Calculated properties

r2SCAN+rVV10 gives Na₃Os₄O₁₂ (100) (Im3̄, cubic) an E_surf of 1.30 J m-2.
DFT-r2SCAN predicts that a V_O⁰ center in La₃Nb₈O₂₄ (Pmm2, orthorhombic) has a vacancy-induced Δμ_tot of 1.23 μ_B.